First-principles data

Task: estimate the ωB97X-D3(BJ) result for gaseous HfCl4(AsH3)⁺ (doublet, cation of: (arsine)tetrachlorohafnium).
Answer: length of the shortest bond between central Hf and ligand Cl 2.284 Å, longest center-to-ligand Hf–Cl distance 2.333 Å, distance between Hf and As 3.171 Å, min ∠As-Hf-Cl 66 °, maximum As–Hf–Cl valence angle 180 ° and narrowest Cl–Hf–Cl angle 104 °

Q: What does ωB97X-D3(BJ) give for gaseous HfCl4(NH3) (name: amminetetrachlorohafnium)?
A: The length of the shortest bond between central Hf and ligand Cl is 2.342 Å, the longest center-to-ligand Hf–Cl distance is 2.354 Å, the distance between Hf and N is 2.394 Å, the narrowest Cl–Hf–Cl angle is 99 °, the largest chlorine–hafnium–chlorine bond angle is 118 ° and the min ∠Cl-Hf-N is 81 °.

Q: What does ωB97X-D3(BJ) give for gaseous HfCl3(dmp)⁻ (doublet, anion of: trichloro(3-dimethylaminopropyl)hafnium)?
A: The length of the shortest bond between central Hf and ligand Cl is 2.430 Å, the longest center-to-ligand Hf–Cl distance is 2.503 Å, the distance from the hafnium centre to a ligand carbon atom is 2.289 Å, the distance between Hf and N is 2.495 Å, the min ∠C-Hf-Cl is 93 ° and the maximum C–Hf–Cl valence angle is 148 °.

Task: estimate the ωB97X-D3(BJ) result for gaseous HfCl4⁺ (doublet, cation of: hafnium tetrachloride).
Answer: length of the shortest bond between central Hf and ligand Cl 2.267 Å, longest center-to-ligand Hf–Cl distance 2.397 Å, narrowest Cl–Hf–Cl angle 68 ° and largest chlorine–hafnium–chlorine bond angle 116 °